Computed values

* interstitial O near the interface of amorphous HfO2 on amorphous SiO2, 0.7 Å into the amorphous SiO2 from interface 2, bonded to 1 Hf + 1 Si at charge 0, bonded to 2 Hf + 1 Si at charge -2: TASK (remark: one site in one model; shallow levels aren't counted; the defect moves or rebonds away from this site; its depth differs with its charge) energetically favored charge state with the Fermi level at the top of the valence band of amorphous HfO₂ 0.00 e, stable charge state with the Fermi level at the conduction band minimum of a-HfO₂ -2 e
* V_O defect in the interface region of a-HfO₂ on a-Al₂O₃, 4.1 Å into the amorphous HfO2 from interface 2, at a site bonded to 3 Hf: HISS (remark: one site in one model; shallow levels aren't counted; a lower structure may be missing) energetically favored charge state with the Fermi level at the top of the valence band of amorphous HfO₂ 2 e, stable charge state with the Fermi level at the conduction band minimum of a-HfO₂ 0.00 e